DFT results

formula  case  method  remark  log10 of the net rate per site in s⁻¹, ignoring competing reactions (150 °C)  log10 of the net rate per site in s⁻¹, ignoring competing reactions (250 °C)  log10 of the net rate per site in s⁻¹, ignoring competing reactions (350 °C)  log10 of the net rate per site in s⁻¹, ignoring competing reactions (450 °C)
hydroxylated monoclinic ZrO2(-111), with 4.5 bridging OH per nm²  reaction C4H12NSi* + H2 → C4H13NSi + H* at a full inhibitor layer of bis(dimethylamino)dimethylsilane (bound by SiMe2(NMe2)2 + H* → SiC4H12N* + C2H7N; 2.3 per nm²), 1.33 nm² cell, gas at 10 Pa  transition-state theory on ωB97M-V//r2SCAN+rVV10  r2SCAN+rVV10 missed its lab check on layers' densities and losses; a higher saddle may lie on the way  -19.2  -15.1  -12.4  -10.4